Calculated properties

Formula & System & Theory & Remark & Thermochemical threshold Eth(0 K) [eV] \\
\hline
the gas-phase dissociative electron attachment e⁻ + BHF → BH⁻ + F & - & CCSD(T)//ωB97X-D3(BJ) & not checked against measurements & 6.10 \\
Cl-loss channel forming LuCl⁻ in DEA to gaseous LuCl2 & - & B2GP-PLYP-D3(BJ)//ωB97X-D3(BJ) & not checked against measurements & 4.15 \\
gas-phase DEA pathway of MoCl2(OH) with MoCl2⁻ as the ionic fragment and OH as the neutral fragment & - & ωB97M-V//ωB97X-D3(BJ) & not checked against measurements & 1.90 \\
dissociative ionization of gaseous LaCl2(SH) into LaCl(SH) + Cl⁺ + 2 e⁻ by electron impact & - & PBE0-D3(BJ)//ωB97X-D3(BJ) & not checked against measurements & 18.24 \\
reaction ZrCl(OH)2(g) + e⁻ → ZrCl(OH)⁺(g) + OH⁻(g) + e⁻ & - & B2GP-PLYP-D3(BJ)//ωB97X-D3(BJ) & not checked against measurements & 10.68 \\
gas-phase DEA reaction CuHF + e⁻ → CuH + F⁻ & - & PBE0-D3(BJ)//ωB97X-D3(BJ) & not checked against measurements & 0.10 \\
gas-phase ion-pair formation e⁻ + SiMe3(OPh) → SiMe2(OPh)⁺ + CH3⁻ + e⁻ & - & B2GP-PLYP-D3(BJ)//ωB97X-D3(BJ) & not checked against measurements & 9.95 \\
gas-phase ion-pair formation e⁻ + SiMe(NH2)3 → SiMe(NH2)2⁺ + NH2⁻ + e⁻ & - & r²SCAN-D4//ωB97X-D3(BJ) & not checked against measurements & 9.44 \\
gas-phase DEA reaction SiH(SiH3)2 + e⁻ → Si(SiH3)2 + H⁻ & - & B2GP-PLYP-D3(BJ)//ωB97X-D3(BJ) & not checked against measurements & 2.57 \\
the gas-phase dissociative ionization e⁻ + ScHCl2 → ScCl2⁺ + H + 2 e⁻ & - & PBE0-D3(BJ)//ωB97X-D3(BJ) & not checked against measurements & 9.95 \\
H-loss channel forming TiHF2⁻ in DEA to gaseous TiH2F2 & - & PBE0-D3(BJ)//ωB97X-D3(BJ) & not checked against measurements & 1.12 \\
the gas-phase ion-pair formation e⁻ + Sb2 → Sb⁺ + Sb⁻ + e⁻ & parent molecule: diantimony & CCSD(T)//ωB97X-D3(BJ) & not checked against measurements; an atom's spin-orbit lowering may be too small & 10.33 \\